Computed values

Calculations on solid Cr(C9H12O3)(CO)3 (C9H12O3 has SMILES COc1cc(OC)cc(OC)c1) (molecular solid crystallizing in R3c, primitive cell containing 2 formula units) with rev-vdW-DF2 (remark: this method missed its lab check on differences between like compounds; melting and decomposition are ignored; this method overstates metal-organics' vapor pressures, on average over tenfold; this functional's sublimation energies depend on the pseudopotentials) yield a log10 of the vapor pressure in Pa (25 °C) of -5.6, a log10 of the vapor pressure in Pa (125 °C) of 0.1, a log10 of the vapor pressure in Pa (175 °C) of 1.9, a log10 of the vapor pressure in Pa (225 °C) of 3.4 and a sublimation temperature at a vapor pressure of 1 Torr of 455 K. With r²SCAN-D4//rev-vdW-DF2, we obtain for solid In2(C6H12NO)2(Me)4 (C6H12NO has SMILES CC([O-])=NC(C)(C)C) (molecular crystal, space group P-1, hypothetical packing copied from the Al analogue) (remark: the same calculation in rev-vdW-DF2 missed its lab check on differences between like compounds; melting and decomposition are ignored; this method overstates metal-organics' vapor pressures, on average over tenfold) a log10 of the vapor pressure in Pa (25 °C) of 0.2. With r²SCAN-D4//rev-vdW-DF2, we obtain for Cr(C4H6)(CO)4(s) (C4H6 = C=CC=C, SMILES) (molecular solid crystallizing in P-1, primitive cell containing 2 formula units) (remark: the same calculation in rev-vdW-DF2 missed its lab check on differences between like compounds; melting and decomposition are ignored; this method overstates metal-organics' vapor pressures, on average over tenfold) a log10 of the vapor pressure in Pa (-25 °C) of -0.9, a log10 of the vapor pressure in Pa (25 °C) of 1.9, a log10 of the vapor pressure in Pa (75 °C) of 3.9 and a sublimation temperature at a vapor pressure of 1 Torr of 303 K. Calculations on solid Re(C8H7)(CO)3 (C8H7 has SMILES C1=Cc2ccc[c-]2C1) (molecular solid crystallizing in P-1, primitive cell containing 2 formula units) with r²SCAN-D4//rev-vdW-DF2 (remark: the same calculation in rev-vdW-DF2 missed its lab check on differences between like compounds; melting and decomposition are ignored; this method overstates metal-organics' vapor pressures, on average over tenfold; a very soft mode may overstate the entropy and pressure) yield a log10 of the vapor pressure in Pa (25 °C) of 0.2, a log10 of the vapor pressure in Pa (75 °C) of 2.6, a log10 of the vapor pressure in Pa (125 °C) of 4.3 and a sublimation temperature at a vapor pressure of 1 Torr of 337 K. Calculations on solid Hf(C11H19O2)4 (C11H19O2 has SMILES CC(C)C(=O)C=C([O-])CC(C)(C)C) (molecular solid crystallizing in C2/c, primitive cell containing 2 formula units) with r²SCAN+rVV10//rev-vdW-DF2 (remark: the same calculation in rev-vdW-DF2 missed its lab check on differences between like compounds; melting and decomposition are ignored; a very soft mode may overstate the entropy and pressure) yield a log10 of the vapor pressure in Pa (200 °C) of -0.7 and a log10 of the vapor pressure in Pa (250 °C) of 1.4. Calculations on solid C6H17BClN (SMILES CC[N+]([BH2-]Cl)(CC)CC) (molecular crystal, space group P21, 2 formula units per primitive cell) with r²SCAN+rVV10//rev-vdW-DF2 (remark: the same calculation in rev-vdW-DF2 missed its lab check on differences between like compounds; melting and decomposition are ignored) yield a log10 of the vapor pressure in Pa (25 °C) of -1.7, a log10 of the vapor pressure in Pa (50 °C) of -0.3, a log10 of the vapor pressure in Pa (100 °C) of 1.8, a log10 of the vapor pressure in Pa (150 °C) of 3.4 and a sublimation temperature at a vapor pressure of 1 Torr of 382 K. With r²SCAN+rVV10//rev-vdW-DF2, we obtain for solid Os(C14H15)(C5Me5) (C14H15 has SMILES Cc1c2c(c(C)[c-]3cccc13)CCC2) (hypothetical P-1 molecular crystal with 2 formula units in the primitive cell, packing taken from the Ru analog) (remark: the same calculation in rev-vdW-DF2 missed its lab check on differences between like compounds; melting and decomposition are ignored) a log10 of the vapor pressure in Pa (25 °C) of -6.6, a log10 of the vapor pressure in Pa (125 °C) of -0.5, a log10 of the vapor pressure in Pa (175 °C) of 1.5, a log10 of the vapor pressure in Pa (225 °C) of 3.0 and a sublimation temperature at a vapor pressure of 1 Torr of 468 K. With rev-vdW-DF2, we obtain for solid Fe(C7H3N2)(C5H5) (C7H3N2 has SMILES N#CC1=CC=CC1=C=[N-]) (molecular solid crystallizing in P21/m, primitive cell containing 2 formula units) (remark: this method missed its lab check on differences between like compounds; melting and decomposition are ignored; this method overstates metal-organics' vapor pressures, on average over tenfold; this functional's sublimation energies depend on the pseudopotentials) a log10 of the vapor pressure in Pa (25 °C) of -4.0, a log10 of the vapor pressure in Pa (100 °C) of 0.0, a log10 of the vapor pressure in Pa (150 °C) of 1.8, a log10 of the vapor pressure in Pa (200 °C) of 3.3 and a sublimation temperature at a vapor pressure of 1 Torr of 432 K.